First-principles data

- RuCuAl4 in R-3m, (11-20) surface, 4.1 Å film: DFT (r2SCAN) work function Φ 4.4 eV